DFT results

With DFT (r2SCAN), we obtain for Hf-site Ta in Hf4RuRh3 [No. 139] (sublattice concentration 1/16) a lattice constant a of 4.513 Å, a lattice constant c of 13.39 Å, a mean distance from the doped site to its 14 nearest neighbours of 2.975 Å and a change in volume per atom of -0.429 %.
Calculations on Li-site Hg in LiAlPb2O6 [No. 146] (sublattice concentration 1/4) with DFT (r2SCAN) yield a lattice constant a of 5.379 Å, a lattice constant c of 14.43 Å, a mean distance from the doped site to its 3 nearest neighbours of 2.193 Å and a change in volume per atom of 5.244 %.